{"formula": "1T-zirconium diselenide", "xc": "LDA", "remark": "the same as without the splitting, since it is a metal in LDA", "highest vibrational frequency at Γ including longitudinal-transverse optical splitting [cm^-1]": 251}